{"formula": "LiSrP", "sg": "P-6m2", "case": "-2.4% biaxial strain in the (11-20) plane", "xc": "CHGNet 0.3.0 (machine-learned potential)", "remark": "without LO-TO splitting", "highest-frequency Γ mode without LO–TO splitting [cm-1]": 399}
{"formula": "NaAlSe2O8", "sg": "C2/m", "xc": "PBEsol", "electron band mass [m_e]": 0.56}
{"formula": "CaLaAu2", "sg": "Fm-3m", "xc": "r²SCAN+rVV10", "E_f [eV per atom]": -0.86}
{"formula": "SnSi5P6", "sg": "Cm, monoclinic", "xc": "HSE06", "computed E_gap [eV]": 0.82}
{"formula": "Ba4Ra2As3I3", "sg": "P-1, triclinic", "xc": "r2SCAN", "remark": "doubtful", "electron band mass [m_e]": 0.46}
{"formula": "Ag3VTe4 (silver vanadium telluride)", "sg": "P-43m, cubic", "xc": "PET-OMAD-S+D3(BJ) (machine-learned potential)", "remark": "without LO-TO splitting", "highest-frequency Γ mode without LO–TO splitting [cm-1]": 252}
{"formula": "BaPbPtO3 (barium lead platinum oxide)", "sg": "C2/m, monoclinic", "xc": "r²SCAN+rVV10", "harmonic mean of the directional hole effective masses [m_e]": 1.579}
{"formula": "ScNbCo4 intermetallic", "sg": "F-43m, cubic", "xc": "r2SCAN", "computed E_gap [eV]": 0.00}
{"formula": "Ir2CuNiAl4", "sg": "C222", "xc": "HSE06", "K_0 [GPa]": 195}
{"formula": "Ge7C", "sg": "Amm2, orthorhombic", "case": "(001)-plane biaxial strain: -0.8%", "xc": "PBEsol", "computed E_gap [eV]": 0.00}
{"formula": "Na2HfWO6 (sodium hafnium tungsten oxide)", "sg": "R-3, rhombohedral", "xc": "LDA", "computed E_g^dir [eV]": 2.397}
{"formula": "B2PAs", "sg": "P-4m2", "case": "at 12 GPa", "xc": "r2SCAN", "remark": "without LO-TO splitting", "highest-frequency Γ mode without LO–TO splitting [cm-1]": 823}
{"formula": "ZnCdAt4", "sg": "P2221, orthorhombic", "xc": "optB88-vdW", "E_f [eV per atom]": -0.63}
{"formula": "CsCd2", "sg": "Imma", "xc": "r2SCAN", "remark": "without LO-TO splitting", "highest-frequency Γ mode without LO–TO splitting [cm-1]": 86}
{"formula": "Ga3B2As5", "sg": "R3m", "xc": "HSE06", "computed E_g^dir [eV]": 0.836}
{"formula": "Fr4Na4TeSe3", "sg": "I4mm, tetragonal", "xc": "r²SCAN+D4", "mean clamped-ion dielectric constant": 4.048, "mean long-wavelength refractive index": 2.012, "Δn (n_e − n_o)": -0.010}